Simulation summary

With DFT-PBEsol, we obtain for trigonal Mg4Rh2Ag3 (P-3m1) a C33 of 181.3 GPa, a C44 of 36.34 GPa, a Poisson's ratio (Hill) of 0.325, a polycrystalline longitudinal sound velocity of 4.606 km/s, a transverse sound velocity vt of the polycrystalline aggregate of 2.344 km/s and a θD from the mean sound velocity of 310.1 K. Calculations on rhombohedral Ca4AgAu2Bi (R-3m) with DFT-HSE06 yield a C33 of 43.02 GPa, a C44 of 19.55 GPa, an enthalpy of mixing ΔH_mix from the R-3m end members Ca4Ag3Bi and Ca4Au3Bi of -9.218 meV atom⁻¹, a Poisson's ratio (Hill) of 0.305, a polycrystalline longitudinal sound velocity of 2.982 km/s and a transverse sound velocity vt of the polycrystalline aggregate of 1.579 km/s. With DFT-r2SCAN, we obtain for rhombohedral Hf2PtNiSi2 (R3m) a C33 of 292.8 GPa, a C44 of 79.83 GPa, a Poisson's ratio (Hill) of 0.291, a polycrystalline longitudinal sound velocity of 5.087 km/s, a transverse sound velocity vt of the polycrystalline aggregate of 2.760 km/s and a θD from the mean sound velocity of 354.4 K. Calculations on TiPd4 (I4/m) with DFT-PBEsol yield a C33 of 249.3 GPa, a C44 of 99.38 GPa, a Poisson's ratio (Hill) of 0.352, a polycrystalline longitudinal sound velocity of 5.176 km/s, a transverse sound velocity vt of the polycrystalline aggregate of 2.475 km/s and a θD from the mean sound velocity of 339.2 K. Calculations on BaRhIrSn2 (I-4m2) with DFT-PBEsol yield a C33 of 93.23 GPa, a C44 of 45.46 GPa, a Poisson's ratio (Hill) of 0.280, a polycrystalline longitudinal sound velocity of 3.707 km/s, a transverse sound velocity vt of the polycrystalline aggregate of 2.048 km/s and a θD from the mean sound velocity of 237.7 K. Calculations on tetragonal V3Ru2 (P4/mmm) with DFT-PBEsol yield a C33 of 405.9 GPa, a C44 of 85.33 GPa, a Poisson's ratio (Hill) of 0.341, a polycrystalline longitudinal sound velocity of 6.531 km/s, a transverse sound velocity vt of the polycrystalline aggregate of 3.209 km/s and a θD from the mean sound velocity of 456.0 K. Calculations on trigonal Y3Sb2Te (P-3m1) with DFT-PBEsol yield a C33 of 95.50 GPa, a C44 of 57.10 GPa, a Poisson's ratio (Hill) of 0.256, a polycrystalline longitudinal sound velocity of 4.336 km/s, a transverse sound velocity vt of the polycrystalline aggregate of 2.485 km/s and a θD from the mean sound velocity of 268.9 K. With DFT-PBEsol, we obtain for double perovskite Cs2AgAuCl6 (I4/mmm) a C33 of 32.46 GPa, a C44 of 6.53 GPa, a Poisson's ratio (Hill) of 0.290, a polycrystalline longitudinal sound velocity of 2.622 km/s, a transverse sound velocity vt of the polycrystalline aggregate of 1.426 km/s and a θD from the mean sound velocity of 155.2 K. With rVV10, we obtain for rhombohedral YHI2 (R3m) a C33 of 38.35 GPa, a C44 of 7.79 GPa and a Poisson's ratio (Hill) of 0.261. Calculations on tetragonal ScRh2Pt (P4/mmm) with DFT-PBEsol yield a C33 of 317.7 GPa, a C44 of 148.5 GPa and a Poisson's ratio (Hill) of 0.277. Calculations on hexagonal Zr3Ti3CoSe2 (P-62m) with DFT-PBEsol yield a C33 of 231.6 GPa, a C44 of 99.65 GPa and a Poisson's ratio (Hill) of 0.268. With DFT-PBEsol, we obtain for Hf4BiAsP2 (P-6m2) a C33 of 222.0 GPa, a C44 of 123.7 GPa, a Poisson's ratio (Hill) of 0.259, a polycrystalline longitudinal sound velocity of 4.575 km/s, a transverse sound velocity vt of the polycrystalline aggregate of 2.608 km/s and a θD from the mean sound velocity of 320.7 K. With DFT-PBEsol, we obtain for hexagonal Zr9Mo4O3 (P6_3/mmc) a C33 of 303.3 GPa, a C44 of 63.94 GPa and a Poisson's ratio (Hill) of 0.316. With DFT-PBEsol, we obtain for Ru2CoAl3 (P4/nmm) a C33 of 341.2 GPa, a C44 of 132.4 GPa, a Poisson's ratio (Hill) of 0.267, a polycrystalline longitudinal sound velocity of 6.953 km/s, a transverse sound velocity vt of the polycrystalline aggregate of 3.918 km/s and a θD from the mean sound velocity of 557.7 K. Calculations on tetragonal BaInP (P4/nmm) with DFT-PBEsol yield a C33 of 90.76 GPa, a C44 of 10.06 GPa, a Poisson's ratio (Hill) of 0.274, a polycrystalline longitudinal sound velocity of 3.455 km/s, a transverse sound velocity vt of the polycrystalline aggregate of 1.927 km/s and a θD from the mean sound velocity of 201.9 K. Calculations on orthorhombic LaZnSi (F222) with DFT-r2SCAN yield a C33 of 178.3 GPa, a C44 of 60.75 GPa, a Poisson's ratio (Hill) of 0.202, a polycrystalline longitudinal sound velocity of 5.221 km/s, a transverse sound velocity vt of the polycrystalline aggregate of 3.189 km/s and a θD from the mean sound velocity of 372.2 K. With DFT-HSE06, we obtain for tetragonal Y2RhAl8 (P4/mmm) a C33 of 195.6 GPa, a C44 of 74.34 GPa and a Poisson's ratio (Hill) of 0.188. With DFT-PBEsol, we obtain for tetragonal WRu3Al2 (P4/mmm) a C33 of 370.6 GPa, a C44 of 134.3 GPa, a Poisson's ratio (Hill) of 0.304, a polycrystalline longitudinal sound velocity of 5.992 km/s, a transverse sound velocity vt of the polycrystalline aggregate of 3.178 km/s and a θD from the mean sound velocity of 442.1 K. With DFT-PBEsol, we obtain for trigonal InGaAlSb3 (P3m1) a C33 of 92.65 GPa, a C44 of 22.73 GPa, a Poisson's ratio (Hill) of 0.279 and a Vickers hardness (empirical model) of 3.795 GPa. Calculations on BaCuAs (P-6m2) with DFT-PBEsol yield a C33 of 100.1 GPa, a C44 of 31.60 GPa, a Poisson's ratio (Hill) of 0.240, a polycrystalline longitudinal sound velocity of 4.150 km/s, a transverse sound velocity vt of the polycrystalline aggregate of 2.428 km/s and a θD from the mean sound velocity of 277.6 K. Calculations on tetragonal La2CoPdC (P4/mmm) with DFT-HSE06 yield a C33 of 309.0 GPa, a C44 of 13.38 GPa and a Poisson's ratio (Hill) of 0.335. Calculations on rhombohedral LaY4 (R-3m) with DFT-PBEsol yield a C33 of 81.21 GPa, a C44 of 22.15 GPa, a Poisson's ratio (Hill) of 0.244, a polycrystalline longitudinal sound velocity of 3.703 km/s, a transverse sound velocity vt of the polycrystalline aggregate of 2.154 km/s and a θD from the mean sound velocity of 225.3 K. Calculations on RuNi4Ga5 (P4/mmm) with DFT-PBEsol yield a C33 of 240.7 GPa, a C44 of 93.56 GPa, a Poisson's ratio (Hill) of 0.344, a polycrystalline longitudinal sound velocity of 5.375 km/s, a transverse sound velocity vt of the polycrystalline aggregate of 2.623 km/s and a θD from the mean sound velocity of 381.1 K. With DFT-PBEsol, we obtain for rhombohedral LaYScAlO6 (R3) a C33 of 240.4 GPa, a C44 of 54.14 GPa, a maximum zone-centre vibrational frequency of the computational cell of 663.9 cm^-1, an enthalpy of mixing ΔH_mix from the R3 end members LaSc2AlO6 and LaY2AlO6 of 51.30 meV atom⁻¹, a Poisson's ratio (Hill) of 0.300 and a polycrystalline longitudinal sound velocity of 6.806 km/s. With DFT-r2SCAN, we obtain for tetragonal Ti2Co2Cu (P4/mbm) a C33 of 295.5 GPa, a C44 of 68.61 GPa, a Poisson's ratio (Hill) of 0.323, a polycrystalline longitudinal sound velocity of 6.117 km/s, a transverse sound velocity vt of the polycrystalline aggregate of 3.126 km/s and a θD from the mean sound velocity of 444.0 K. Calculations on rhombohedral Ca4Ag2AuBi (R-3m) with DFT-PBEsol yield a C33 of 65.68 GPa, a C44 of 19.98 GPa, a maximum zone-centre vibrational frequency of the computational cell of 194.1 cm^-1, a Poisson's ratio (Hill) of 0.308, a polycrystalline longitudinal sound velocity of 3.308 km/s and a transverse sound velocity vt of the polycrystalline aggregate of 1.743 km/s. Calculations on Ba2PtGa (R3m) with DFT-PBEsol yield a C33 of 15.75 GPa, a C44 of 2.96 GPa, a Poisson's ratio (Hill) of 0.335, a polycrystalline longitudinal sound velocity of 2.089 km/s, a transverse sound velocity vt of the polycrystalline aggregate of 1.040 km/s and a θD from the mean sound velocity of 104.7 K. With DFT-PBEsol, we obtain for tetragonal Rh2AgGa2 (P4/mbm) a C33 of 294.0 GPa, a C44 of 73.15 GPa, a Poisson's ratio (Hill) of 0.355, a polycrystalline longitudinal sound velocity of 4.936 km/s, a transverse sound velocity vt of the polycrystalline aggregate of 2.343 km/s and a θD from the mean sound velocity of 321.5 K. Calculations on Sc4Pt2CuZn (R-3m) with DFT-PBEsol yield a C33 of 196.9 GPa, a C44 of 38.85 GPa, a Poisson's ratio (Hill) of 0.339, a polycrystalline longitudinal sound velocity of 4.636 km/s, a transverse sound velocity vt of the polycrystalline aggregate of 2.291 km/s and a θD from the mean sound velocity of 296.5 K. With DFT-PBEsol, we obtain for hexagonal Pd2Ge (P-62m) a C33 of 168.1 GPa, a C44 of 88.63 GPa, a Poisson's ratio (Hill) of 0.399, a polycrystalline longitudinal sound velocity of 4.585 km/s, a transverse sound velocity vt of the polycrystalline aggregate of 1.880 km/s and a θD from the mean sound velocity of 258.6 K. With DFT-PBEsol, we obtain for tetragonal HfZr4C4 (I4/m) a C33 of 449.6 GPa, a C44 of 125.7 GPa, a Poisson's ratio (Hill) of 0.207, a polycrystalline longitudinal sound velocity of 7.073 km/s, a transverse sound velocity vt of the polycrystalline aggregate of 4.300 km/s and a θD from the mean sound velocity of 585.7 K. Calculations on trigonal RbScHgBr6 (P312) with DFT-PBEsol yield a C33 of 10.63 GPa, a C44 of 4.74 GPa, a Poisson's ratio (Hill) of 0.371, a polycrystalline longitudinal sound velocity of 2.051 km/s, a transverse sound velocity vt of the polycrystalline aggregate of 0.928 km/s and a θD from the mean sound velocity of 94.36 K.